compound	symmetry	functional	field gradient Vzz (In) [×10²¹ V/m²]	field gradient's asymmetry (In)	quadrupole coupling size (In) [MHz]	highest NQR line (In) [MHz]
Hf2Rh2In	P4/mbm, #127	r2SCAN	8.36	0.00	156	26.0